DFT results

* beta1-Ni3Si, +1% uniaxial deformation along [110]: PET-OMAD-S (machine-learned potential) E_strain 0.935 meV/atom, axial stress under uniaxial loading (tensile positive) 2.821 GPa
* BeHg4Se5 (I-4), +2% biaxial strain in the (001) plane: PET-OMAD-S (machine-learned potential) E_strain 3.070 meV/atom, mean in-plane stress σ∥ (positive = tensile) 0.936 GPa
* L21 ZrRu2Sn, under biaxial strain of +0.5% in the (001) plane: HSE E_strain 1.100 meV/atom, mean in-plane stress σ∥ (positive = tensile) 2.133 GPa
* orthorhombic ordered Sn0.2Ge0.8 (Imma), under biaxial strain of -1.2% in the (100) plane: PET-OMat-S (machine-learned potential) E_strain 2.890 meV/atom, mean in-plane stress σ∥ (positive = tensile) -1.423 GPa
* monoclinic Mg2ScPd2 (C2/m), -0.8% uniaxial deformation along [001]: PET-OMAD-S (machine-learned potential) E_strain 0.000 meV/atom, axial stress under uniaxial loading (tensile positive) 0.010 GPa
* cubic Laves phase ZrCo2, -1.6% uniaxial deformation along [001]: SevenNet-0 (machine-learned potential) E_strain 1.186 meV/atom, axial stress under uniaxial loading (tensile positive) -1.738 GPa
* monoclinic ordered Cd0.75Zn0.25Se0.75Te0.25 (Pm), under biaxial strain of -2.4% in the (010) plane: r²SCAN E_strain 7.499 meV/atom, mean in-plane stress σ∥ (positive = tensile) -1.684 GPa
* Pb2Sn2SSe3 (Pmm2), +1.5% uniaxial strain along [010]: r2SCAN+SOC E_strain 2.177 meV/atom, axial stress under uniaxial loading (tensile positive) 1.619 GPa
* trigonal In4N3As (P3m1), -3.6% uniaxial deformation along [0001]: r2SCAN+D3(BJ) (remark: doubtful) E_strain 10.59 meV/atom
* trigonal Ga2AlBP4 (P3m1), under biaxial strain of +3% in the (10-10) plane: r²SCAN E_strain 21.86 meV/atom, mean in-plane stress σ∥ (positive = tensile) 6.139 GPa
* rhombohedral GeSb2Te4 (R3m), under biaxial strain of +2% in the (0001) plane: rVV10 E_strain 5.378 meV/atom, mean in-plane stress σ∥ (positive = tensile) 1.266 GPa
* Cu3Au-type Ni3Sn, under biaxial strain of +3% in the (001) plane: PET-MAD-S 1.6 (machine-learned potential) E_strain 15.07 meV/atom, mean in-plane stress σ∥ (positive = tensile) 5.975 GPa
* monoclinic ordered Cd0.25Zn0.75Se0.75Te0.25 (Cm), -3% uniaxial deformation along [001]: Stillinger-Weber (force field) E_strain 6.003 meV/atom, axial stress under uniaxial loading (tensile positive) -2.500 GPa
* Ag3NbS2TeSe (Cm), +1% biaxial strain in the (001) plane: vdW-DF3-opt1 E_strain 1.045 meV/atom, mean in-plane stress σ∥ (positive = tensile) 0.640 GPa
* high-temperature hexagonal BaAl2O4, +1.5% axial strain along [1-100] at fixed cross-section: GGA-PBEsol E_strain 1.431 meV/atom, axial stress under uniaxial loading (tensile positive) 2.050 GPa
* trigonal ZnS (P3m1), under biaxial strain of -1% in the (10-10) plane: GGA-PBEsol E_strain 1.680 meV/atom, mean in-plane stress σ∥ (positive = tensile) -1.411 GPa
* rhombohedral Zr3N2 (R-3m), +2.4% uniaxial deformation along [1-100]: PET-MAD-S 1.6 (machine-learned potential) E_strain 6.389 meV/atom, axial stress under uniaxial loading (tensile positive) 5.696 GPa
* rhombohedral MgZrN2 (R-3m), (0001) in-plane biaxial strain of -3%, no out-of-plane cell relaxation: r2SCAN+rVV10 E_strain 38.80 meV/atom, mean in-plane stress σ∥ (positive = tensile) -19.03 GPa
* triclinic InBiTa2O8 (P-1), (001) in-plane biaxial strain of +1.6%, no out-of-plane cell relaxation: r²SCAN E_strain 6.733 meV/atom, mean in-plane stress σ∥ (positive = tensile) 5.036 GPa
* orthorhombic AlBNP (Pmc21), under biaxial strain of +1.5% in the (100) plane: PET-OMat-S+D3(BJ) (machine-learned potential) E_strain 6.319 meV/atom, mean in-plane stress σ∥ (positive = tensile) 5.703 GPa
* trigonal ordered Ga1.5Al0.5NP (P3m1), -0.75% uniaxial deformation along [11-20]: PET-OMat-S (machine-learned potential) E_strain 0.459 meV/atom, axial stress under uniaxial loading (tensile positive) -1.161 GPa
* Na3Ag2AuF6 (C2/m), -1.6% biaxial strain in the (001) plane: MS-PBEl E_strain 1.490 meV/atom, mean in-plane stress σ∥ (positive = tensile) -0.677 GPa
* tetragonal ordered Mg0.5Zn0.5SnAs2 (I-4), (100) in-plane biaxial strain of +2%, no out-of-plane cell relaxation: r²SCAN E_strain 8.127 meV/atom, mean in-plane stress σ∥ (positive = tensile) 2.353 GPa
* Ba2CaO3 (C2/c), +3.6% shear strain between [001] and [010]: r2SCAN+D4 E_strain 2.122 meV/atom, τ 0.934 GPa
* hexagonal PtO2 (P63mc), under biaxial strain of -2% in the (0001) plane: PET-OMat-S+D3(BJ) (machine-learned potential) E_strain 12.39 meV/atom, mean in-plane stress σ∥ (positive = tensile) -8.319 GPa
* tetragonal HfS (I41md), under biaxial strain of -3% in the (001) plane: MACE-MPA-0+D3(BJ) (machine-learned potential) E_strain 33.63 meV/atom, mean in-plane stress σ∥ (positive = tensile) -10.77 GPa
* rhombohedral ordered Sc0.5Al0.5N (R3m), +1% uniaxial deformation along [0001]: PET-MAD-S 1.6 (machine-learned potential) E_strain 1.083 meV/atom, axial stress under uniaxial loading (tensile positive) 2.949 GPa
* CuAg2C3N3S3 (Cm), +2.4% biaxial strain in the (001) plane: r²SCAN E_strain 3.075 meV/atom, mean in-plane stress σ∥ (positive = tensile) 0.976 GPa
* trigonal CV2 (P-3m1), +1.2% uniaxial deformation along [11-20]: GGA-PBEsol (remark: doubtful: a reported test of magnetic order or of stability may not show what is said of it) E_strain -2.261 meV/atom
* rhombohedral Al6Si5 (R-3c), under biaxial strain of -1.6% in the (0001) plane: WC E_strain 4.902 meV/atom, mean in-plane stress σ∥ (positive = tensile) -2.591 GPa
* ScGaAl2N4 (P-42m), +0.5% biaxial strain in the (001) plane: GGA-PBEsol E_strain 0.336 meV/atom, mean in-plane stress σ∥ (positive = tensile) 0.966 GPa
* ZnCd4SSe4 (Imm2), +4.5% shear strain between [100] and [010]: Stillinger-Weber (force field) E_strain 4.459 meV/atom, τ 1.217 GPa